Computed values

Formula  Space group  System  Theory  Remark  Electron effective mass [m_0]  observed
C6H22Br4N2Sn  P-1  at 3 GPa  vdW-DF-cx  -  1.18  -
Au2CdSiS3Te  Cm  -  HSE06 hybrid DFT  -  0.34  -
Cd3HgSe4  R3m  -  SCAN  doubtful: the gap is so narrow that the bands may be inverted  0.03  -
Mg2Cd3S3Te2  R3m  -  DFT-LDA  doubtful: the gap is so narrow that the bands may be inverted  0.11  -
Ag2VPO6  C2/m  (100) plane strained biaxially by +2%  HLE17  doubtful  5.42  -
Cu2TiS2Te  Imm2  -  WC  -  1.95  -
PtS2O8  C2/m  -  r2SCAN+rVV10  -  2.19  -
N  C2/m  at 0.5 GPa  HSE06+D3  -  1.98  -
Pb2Cu2ZnO2S2  I4/mmm  -  GGA-PBEsol  -  0.49  -
CdF2  Pnma  (010) plane strained biaxially by +2%  r2SCAN meta-GGA  -  0.36  unstrained CdF2 (Fm-3m): electron mass = 0.4 m_e
C26H26S2  P-1  at 4 GPa  DFT-LDA  -  1.93  -
Pb2AlNbO6  Fm-3m  -  GGA-PBEsol  -  0.56  -